Computed values

At the r2SCAN level, Ti8W2Ir in C2/m shows an incompressibility of 158 GPa.

According to r²SCAN+rVV10, the (001) facet of Y2HfS5 in Pnma has an EA (semi-local DFT) of 4.89 eV and a depth of the valence band maximum below the vacuum level in semilocal DFT of 6.40 eV.